Computed values

We ran rev-vdW-DF2 on a neutral tungsten vacancy (V_{W}) in 2H-WSe₂ (supercell of 24 atoms, under tungsten-rich conditions) and found that its E_f is 4.61 eV. When a neutral zirconium vacancy (V_{Zr}) (site 2 of 3) in Zr₂S₃Se (P3̄m1) (36-atom host supercell, chemical potentials taken from the elemental phases) is calculated with PET-OMat-S+D3(BJ) (machine-learned potential), the E_f is 7.03 eV. We ran AM05 on a neutral H interstitial in Pt (Fm-3m) (27-atom cell, from the pure elements) (remark: doubtful: it includes the strain energy of another functional's geometry) and found that its E_f is 0.38 eV. When a neutral oxygen vacancy (V_{O}) (3-fold site) in Mg₂SiO₄ (Pbam) (28-atom host supercell, chemical potentials taken from the elemental phases) is calculated with PBEsol, the E_f is 6.57 eV. When a neutral tellurium vacancy (V_{Te}) (site 1 of 4) in a sheet of Sb₄AsTe₄Br (20-atom host supercell, chemical potentials taken from the elemental phases) is calculated with PBE (remark: doubtful: it includes the strain energy of another functional's geometry), the E_f is 0.97 eV. When a neutral antimony interstitial (Sbᵢ) in Al₅GaSb₆ (P3m1) (36-atom host supercell, chemical potentials taken from the elemental phases) is calculated with PBE, the E_f is 2.90 eV. We ran PBE on neutral interstitial hydrogen (Hᵢ) in α-Zr (36-atom host supercell, chemical potentials taken from the elemental phases) and found that its E_f is -0.42 eV. We ran MACE-MPA-0 (machine-learned potential) on neutral interstitial lithium (Liᵢ) in Al₂ScBiO₆ (R3) (40-atom host supercell, chemical potentials taken from the elemental phases) and found that its E_f is 1.17 eV. When a neutral O vacancy in Y2BiO2 (I4/mmm) (25-atom cell, from the pure elements) is calculated with r2SCAN+D3(BJ)-ATM (remark: doubtful: it includes the strain energy of another functional's geometry), the E_f is 6.65 eV. We ran PET-OMAD-S (machine-learned potential) on a neutral Pt vacancy (next to 4 Ge, 4 Pt and 2 Si) in Pt2GeSi (Pmc21) (32-atom cell, from the pure elements) and found that its E_f is 1.49 eV. We ran r2SCAN on a neutral tin vacancy (V_{Sn}) (site 2 of 2) in Sn₄PbTe₅ (I4/mmm) (30-atom host supercell, chemical potentials taken from the elemental phases) and found that its E_f is 1.08 eV. We ran PBEsol on a neutral Te-on-Ge antisite (site 2 of 2) in SnGe2SeTe2 (Cm) (24-atom cell, from the pure elements) and found that its E_f is 1.11 eV. We ran PET-OMat-S (machine-learned potential) on a neutral silicon antisite on the germanium site (Si_{Ge}) (next to 1 Ge and 3 Si) in Ge₃Si₅ (Cmm2) (supercell of 32 atoms, under germanium-rich conditions) and found that its E_f is -0.06 eV. We ran PBE on a neutral Si-on-Ti antisite in TiSi (Cmmm) (32-atom cell, Ti-rich) and found that its E_f is 2.37 eV. When a neutral sulfur vacancy (V_{S}) (site 1 of 2) in Ti₄TeS₃ (P6̄m2) (32-atom host supercell, chemical potentials taken from the elemental phases) is calculated with PET-OMat-S (machine-learned potential), the E_f is 4.04 eV. When a neutral Hg vacancy in cubic CsHgCl3 (Pm-3m) (40-atom cell, from the pure elements) is calculated with AM05, the E_f is 2.00 eV. When a neutral chromium vacancy (V_{Cr}) in Cr₂MoSi₆ (C222) (36-atom host supercell, chemical potentials taken from the elemental phases) is calculated with TPSS (remark: doubtful: it includes the strain energy of another functional's geometry), the E_f is 3.12 eV. When a neutral germanium vacancy (V_{Ge}) (next to 4 Ge) in Ge₂Sn (P3̄m1) (supercell of 24 atoms, under tin-rich conditions) is calculated with PBEsol (remark: doubtful: it includes the strain energy of another functional's geometry), the E_f is 2.32 eV. When a neutral nickel vacancy (V_{Ni}) in perovskite NiKF₃ (40-atom host supercell, chemical potentials taken from the elemental phases) is calculated with r2SCAN+rVV10, the E_f is 4.67 eV. When a neutral arsenic vacancy (V_{As}) (site 7 of 7) in Al₅GaInAs₇ (P1) (28-atom host supercell, chemical potentials taken from the elemental phases) is calculated with MACE-MPA-0 (machine-learned potential), the E_f is 3.48 eV. We ran PW91 on a neutral copper vacancy (V_{Cu}) in Al₂CuNi (P4/mmm) (32-atom host supercell, chemical potentials taken from the elemental phases) (remark: doubtful: it includes the strain energy of another functional's geometry) and found that its E_f is 0.47 eV. When a neutral Ti vacancy in Ruddlesden–Popper Sr3Ti2O7 (I4/mmm) (24-atom cell, from the pure elements) is calculated with PBEsol (remark: doubtful: it includes the strain energy of another functional's geometry), the E_f is 15.17 eV. We ran SevenNet-0 (machine-learned potential) on a neutral silicon vacancy (V_{Si}) in MoGeSi (Pnma) (24-atom host supercell, chemical potentials taken from the elemental phases) (remark: doubtful: it relaxed to a cell whose proportions differ from the given one's by over 8%) and found that its E_f is 1.63 eV. When a neutral zinc antisite on the magnesium site (Zn_{Mg}) in Zn₃MgO₄ (Pmm2) (32-atom host supercell, chemical potentials taken from the elemental phases) is calculated with PBE, the E_f is 2.45 eV.